DFT results

r2SCAN molecular dynamics run on fluorinated m-HfO2(-111) slab with F coverage of 18.3 nm⁻², one impact of a neutral 25 eV Cl atom, impinging along the normal, aimed 0.1 Å from the highest Hf, with the line 0.54 Å from an F atom 1.8 Å over the top and 0.10 Å from an Hf atom in the top level, surface at 0 K, depths below the host's highest atom (above it negative) (remark: one trajectory, not a mean) finished: kinetic energy carried by the projectile 0.8 fs into the trajectory = 25.05 eV, kinetic energy carried by the projectile 6.2 fs into the trajectory = 25.09 eV, kinetic energy carried by the projectile 11.6 fs into the trajectory = 24.41 eV, kinetic energy carried by the projectile 17.3 fs into the trajectory = 18.62 eV, kinetic energy carried by the projectile 21.1 fs into the trajectory = 12.21 eV, kinetic energy carried by the projectile 25.4 fs into the trajectory = 8.41 eV
r2SCAN molecular dynamics run on chlorine-terminated Si0.5Ge0.5 (100) in the 2×1 reconstruction with singly capped dimer atoms, one impact of a neutral 15 eV Ar atom, 0° incidence, aimed 0.1 Å from the midpoint of the widest opening between the uppermost atoms, line of flight 1.85 Å from a Ge atom lying 1.2 Å beneath the top and 0.23 Å from another Ge atom lying 2.5 Å beneath the top, T_slab = 0 K, depths below the topmost host atom (negative above) (remark: one trajectory, not a mean) finished: kinetic energy carried by the projectile 48.1 fs into the trajectory = 13.77 eV, kinetic energy carried by the projectile 56.2 fs into the trajectory = 11.41 eV, kinetic energy carried by the projectile 71.6 fs into the trajectory = 1.79 eV, kinetic energy carried by the projectile 101.1 fs into the trajectory = 1.97 eV, kinetic energy carried by the projectile 155.1 fs into the trajectory = 2.91 eV, kinetic energy carried by the projectile 191.1 fs into the trajectory = 3.06 eV
r2SCAN molecular dynamics run on α-quartz SiO2(0001) with 9.7 geminal silanols per nm² after 6.3 OH per nm² were exchanged for Cl, one impact of a neutral 25 eV Ar atom, normal incidence (θ = 0°), target point 0.1 Å from the highest Si atom, passing 1.97 Å from Cl 2.7 Å above the top and 1.32 Å from H 1.7 Å above the top, slab held at 0 K, depth below the uppermost host atom (negative values above it) (remark: the total energy wasn't well conserved; one trajectory, not a mean) finished: kinetic energy carried by the projectile 1.2 fs into the trajectory = 25.01 eV, kinetic energy carried by the projectile 7.1 fs into the trajectory = 24.92 eV, kinetic energy carried by the projectile 13 fs into the trajectory = 24.47 eV, kinetic energy carried by the projectile 19 fs into the trajectory = 23.18 eV, kinetic energy carried by the projectile 25.1 fs into the trajectory = 21.69 eV, kinetic energy carried by the projectile 31.4 fs into the trajectory = 21.54 eV
r2SCAN molecular dynamics run on bare MgO(100), one impact of a neutral 35 eV Ar atom, incident along the normal, aimed at a point 0.1 Å from the middle of the widest gap between the top atoms, on a line that passes 1.40 Å from O at the top and 1.45 Å from Mg at the top, slab at 0 K, depths below the host's highest atom, negative above it (remark: the total energy wasn't well conserved; one trajectory, not a mean) finished: kinetic energy carried by the projectile 1 fs into the trajectory = 35.05 eV, kinetic energy carried by the projectile 6 fs into the trajectory = 35.06 eV, kinetic energy carried by the projectile 11 fs into the trajectory = 34.80 eV, kinetic energy carried by the projectile 16 fs into the trajectory = 33.04 eV, kinetic energy carried by the projectile 21.4 fs into the trajectory = 25.41 eV, kinetic energy carried by the projectile 25.1 fs into the trajectory = 16.37 eV